In3WTe2 [I4/mmm] by HSE06 hybrid DFT (remark: doubtful: the cell is unstable against strain in DFT) -> elastic stiffness c11 38.32 GPa, elastic stiffness c12 128.5 GPa, elastic stiffness c13 6.56 GPa, elastic stiffness c33 14.77 GPa, elastic stiffness c44 7.90 GPa
NaKSe [R-3m] by DFT (PBEsol) (remark: doubtful: the cell is unstable against strain in DFT) -> elastic stiffness c11 19.76 GPa, elastic stiffness c12 31.77 GPa, elastic stiffness c13 -3.19 GPa, elastic stiffness c33 24.64 GPa, elastic stiffness c44 -22.08 GPa
AgPd2Sn [P4mm] by PET-OMat-S (machine-learned potential) (remark: doubtful: the cell is unstable against strain in DFT) -> elastic stiffness c11 98.66 GPa, elastic stiffness c12 111.2 GPa, elastic stiffness c13 86.55 GPa, elastic stiffness c33 192.4 GPa, elastic stiffness c44 22.96 GPa
Pb2Be4S3Se3 [P3m1] by PET-MAD-S 1.6 (machine-learned potential) -> elastic stiffness c11 104.9 GPa, elastic stiffness c12 30.77 GPa, elastic stiffness c13 26.95 GPa, elastic stiffness c33 98.39 GPa, elastic stiffness c44 -39.91 GPa
MoRuNiAl [F-43m] by DFT (PBEsol) (remark: doubtful: the cell is unstable against strain in DFT) -> elastic stiffness c11 203.9 GPa, elastic stiffness c12 250.9 GPa, elastic stiffness c44 96.36 GPa
AlAgZn [P-6m2] by HSE06 hybrid DFT (remark: doubtful: the cell is unstable against strain in DFT) -> elastic stiffness c11 58.02 GPa, elastic stiffness c12 92.04 GPa, elastic stiffness c13 66.13 GPa, elastic stiffness c33 110.0 GPa, elastic stiffness c44 -12.73 GPa
GaInSSe [R3m] by SevenNet-0 (machine-learned potential) -> elastic stiffness c11 42.24 GPa, elastic stiffness c12 44.55 GPa, elastic stiffness c13 13.84 GPa, elastic stiffness c33 33.14 GPa, elastic stiffness c44 3.58 GPa
AuInPd2 [P4mm] by DFT (PBEsol) (remark: doubtful: the cell is unstable against strain in DFT) -> elastic stiffness c11 144.3 GPa, elastic stiffness c12 160.7 GPa, elastic stiffness c13 133.6 GPa, elastic stiffness c33 257.6 GPa, elastic stiffness c44 45.55 GPa
CsBrF2 [R-3m] by DFT (PBEsol) -> elastic stiffness c11 18.73 GPa, elastic stiffness c12 11.31 GPa, elastic stiffness c13 10.63 GPa, elastic stiffness c33 14.83 GPa, elastic stiffness c44 -0.89 GPa
Ba4NiZn [P4/mmm] by PET-OMat-S (machine-learned potential) -> elastic stiffness c11 37.22 GPa, elastic stiffness c12 6.51 GPa, elastic stiffness c13 6.65 GPa, elastic stiffness c33 25.82 GPa, elastic stiffness c44 -0.33 GPa
Ti4N3 [R-3m] by DFT (PBEsol) (remark: doubtful: the cell is unstable against strain in DFT) -> elastic stiffness c11 474.6 GPa, elastic stiffness c12 124.5 GPa, elastic stiffness c13 125.7 GPa, elastic stiffness c33 451.6 GPa, elastic stiffness c44 -147.9 GPa
MoHgInF6 [P312] by PET-OMat-S (machine-learned potential) -> elastic stiffness c11 -33.38 GPa, elastic stiffness c12 60.24 GPa, elastic stiffness c13 1.09 GPa, elastic stiffness c33 12.86 GPa, elastic stiffness c44 0.00 GPa
LaAl2LuO6 [P3m1] by DFT (PBEsol) (remark: doubtful: the cell is unstable against strain in DFT) -> elastic stiffness c11 202.1 GPa, elastic stiffness c12 134.9 GPa, elastic stiffness c13 66.62 GPa, elastic stiffness c33 75.62 GPa, elastic stiffness c44 53.77 GPa
TiZrGe [P4/nmm] by PET-OMat-S (machine-learned potential) -> elastic stiffness c11 122.1 GPa, elastic stiffness c12 143.5 GPa, elastic stiffness c13 59.00 GPa, elastic stiffness c33 253.2 GPa, elastic stiffness c44 48.04 GPa
Mg2HgPb [Fm-3m] by PET-MAD-S 1.6 (machine-learned potential) -> elastic stiffness c11 46.01 GPa, elastic stiffness c12 44.23 GPa, elastic stiffness c44 -7.68 GPa
CuScTe2 [R3m] by MACE-MPA-0 (machine-learned potential) (remark: doubtful: the cell is unstable against strain in DFT) -> elastic stiffness c11 33.93 GPa, elastic stiffness c12 16.30 GPa, elastic stiffness c13 -30.82 GPa, elastic stiffness c33 -66.68 GPa, elastic stiffness c44 1.61 GPa
TiPtAuZn [I-4m2] by MACE-MPA-0 (machine-learned potential) (remark: doubtful: it relaxed to a cell whose proportions differ from the given one's by over 8%) -> elastic stiffness c11 240.5 GPa, elastic stiffness c12 86.47 GPa, elastic stiffness c13 137.2 GPa, elastic stiffness c33 165.8 GPa, elastic stiffness c44 53.54 GPa
ScNaSSe [R3m] by SevenNet-l3i5 (machine-learned potential) (remark: doubtful: the cell is unstable against strain in DFT) -> elastic stiffness c11 76.00 GPa, elastic stiffness c12 28.57 GPa, elastic stiffness c13 23.93 GPa, elastic stiffness c33 97.31 GPa, elastic stiffness c44 -18.11 GPa
Ba2PdGe [R3m] by PET-OMat-S (machine-learned potential) -> elastic stiffness c11 39.01 GPa, elastic stiffness c12 15.86 GPa, elastic stiffness c13 -0.14 GPa, elastic stiffness c33 -2.78 GPa, elastic stiffness c44 -0.16 GPa
AgCuZnAl [F-43m] by PET-OMat-S (machine-learned potential) -> elastic stiffness c11 99.50 GPa, elastic stiffness c12 103.8 GPa, elastic stiffness c44 53.28 GPa
K2RbPS4 [I-42m] by PET-OMat-S (machine-learned potential) (remark: doubtful: the cell is unstable against strain in DFT) -> elastic stiffness c11 36.82 GPa, elastic stiffness c12 6.91 GPa, elastic stiffness c13 10.60 GPa, elastic stiffness c33 23.48 GPa, elastic stiffness c44 5.50 GPa
KLi2F3 [I4/mmm] by HSE06 hybrid DFT (remark: doubtful: the cell is unstable against strain in DFT) -> elastic stiffness c11 58.71 GPa, elastic stiffness c12 94.35 GPa, elastic stiffness c13 15.33 GPa, elastic stiffness c33 89.01 GPa, elastic stiffness c44 18.75 GPa
MoNiAl2 [P4mm] by PET-OMat-S (machine-learned potential) (remark: doubtful: the cell is unstable against strain in DFT) -> elastic stiffness c11 253.2 GPa, elastic stiffness c12 72.11 GPa, elastic stiffness c13 86.03 GPa, elastic stiffness c33 193.5 GPa, elastic stiffness c44 -49.51 GPa
KSnGaF6 [P312] by PET-MAD-S 1.6 (machine-learned potential) -> elastic stiffness c11 77.04 GPa, elastic stiffness c12 84.04 GPa, elastic stiffness c13 42.69 GPa, elastic stiffness c33 52.71 GPa, elastic stiffness c44 22.79 GPa